Calculated properties

* bare W(110), (cyclopentadienyl)tris(dimethylamido)hafnium adsorbed on a full inhibitor layer of ethanethiol (bound by EtSH → C2H5S* + ½ H2; 6.1 per nm²), 1.48 nm² cell, gas at 10 Pa: transition-state theory on r²SCAN+rVV10 (remark: not checked against measurements; with estimated vibrations) log10 θ<sub>eq</sub> of the intact molecule at 250 °C, neglecting reactions -10.6
* bare (100) face of TiN, reaction MoOCl4 → MoOCl3* + Cl* at a full inhibitor layer of 3-hexyne (bound by hexyne → C6H9* + ½ H2; 2.8 per nm²), less one molecule per cell,, lateral cell area 1.78 nm², under 10 Pa of gas: transition-state theory on rev-vdW-DF2//r²SCAN+rVV10 (remark: not checked against measurements; its electronic state is in doubt; the product can fall back, so it assumes a further step that takes 1 s; with estimated vibrations) common logarithm of the net per-site reaction rate in s⁻¹ at 250 °C, competition from other reactions ignored -3.7, common logarithm of the net per-site reaction rate in s⁻¹ at 400 °C, competition from other reactions ignored -2.7, common logarithm of the net per-site reaction rate in s⁻¹ at 550 °C, competition from other reactions ignored -2.1
* bare Cu(111), reaction Ru(tmm)(CO)3 → Ru(CO)3* + tmm* (Ru(tmm)(CO)3 = tricarbonyl(trimethylenemethane)ruthenium) at a full inhibitor layer of 2,2,6,6-tetramethyl-3,5-heptanedione (enol) (bound by Hthd → C11H19O2* + ½ H2; 1.3 per nm²), 1.48 nm² cell, gas at 10 Pa: transition-state theory on r²SCAN+rVV10 (remark: not checked against measurements; a higher saddle may lie on the way; from a constrained structure, not a true saddle; the inhibitors move aside, over an unknown barrier; the top may be a constrained point on the way into the layer; with estimated vibrations) Arrhenius activation energy of the surface reaction starting from the adsorbed state at 250 °C 0.47 eV, log10 k<sub>fwd</sub> (k<sub>fwd</sub> in s⁻¹, adsorbed reactant) at 250 °C 8.5, log10 of the backward rate constant (s⁻¹) at 250 °C 1.4, log10 of the site-normalized forward reaction rate in s⁻¹ at 250 °C, treating the reaction as irreversible 1.3
* amorphous SiO<sub>2</sub> with 4.1 OH/nm², reaction O-H* + Ru(tmm)(CO)3 → O-Ru(CO)3(tmm·H)* (Ru(tmm)(CO)3 = tricarbonyl(trimethylenemethane)ruthenium) at a full inhibitor layer of octylphosphonic acid (bound by OctPO3H2 + OH* → PC8H18O3* + H2O; 4.1 per nm²), less one molecule per cell,, lateral cell area 1.45 nm², under 10 Pa of gas: transition-state theory on HSE06-D3(BJ)//r²SCAN+rVV10 (remark: not checked against measurements; an unconfirmed saddle; one patch of a glass that a learned potential made; the product can fall back, so it assumes a further step that takes 1 s; the reference layer relaxed to a lower form; the slab has a lower form; with estimated vibrations) common logarithm of the net per-site reaction rate in s⁻¹ at 150 °C, competition from other reactions ignored -28.9, common logarithm of the net per-site reaction rate in s⁻¹ at 250 °C, competition from other reactions ignored -26.2, common logarithm of the net per-site reaction rate in s⁻¹ at 350 °C, competition from other reactions ignored -24.2
* surface-hydroxylated (-111)-oriented monoclinic HfO<sub>2</sub> carrying 2.3 terminally bound and 2.3 bridged OH per nm², bis(ethylcyclopentadienyl)ruthenium adsorbed on a full inhibitor layer of (dimethylamino)trimethylsilane (bound by SiMe3(NMe2) + H* → SiC3H9* + C2H7N; 3.1 per nm²), 1.31 nm² periodic slab model: transition-state theory on rev-vdW-DF2//r²SCAN+rVV10 (remark: not checked against measurements; crowded by its periodic images; with estimated vibrations) log10(k<sub>des</sub>/s⁻¹) for molecular desorption at 150 °C 12.8
* bare (0001) face of ruthenium, reaction Ru(acac)2(CO)2 → Ru(acac)2(CO)* + CO* (Ru(acac)2(CO)2 = bis(acetylacetonato)dicarbonylruthenium) at a full inhibitor layer of bis(dimethylamino)dimethylsilane (bound by SiMe2(NMe2)2 → SiC6H17N2* + ½ H2; 1.9 per nm²), 1.57 nm² periodic slab model: rev-vdW-DF2//r²SCAN+rVV10 (remark: not checked against measurements; from a constrained structure, not a true saddle; the inhibitors move aside, over an unknown barrier; the top may be a constrained point on the way into the layer; the top may be too high) E<sub>TS</sub> relative to the separated reactants 1.43 eV, transition-state energy difference between the inhibited and uninhibited surfaces (inhibited − uninhibited, each at its best site) 4.42 eV
* amorphous Al<sub>2</sub>O<sub>3</sub> with 7.2 OH/nm², diethylzinc adsorbed on a full inhibitor layer of (dimethylamino)trimethylsilane (bound by SiMe3(NMe2) + H* → SiC3H9* + C2H7N; 2.7 per nm²), 1.11 nm² periodic slab model: optB88-vdW//r²SCAN+rVV10 (remark: not checked against measurements; one patch of a glass that a learned potential made; the slab has a lower form) molecular adsorption energy, E(surface + molecule) − E(surface) − E(molecule) -0.88 eV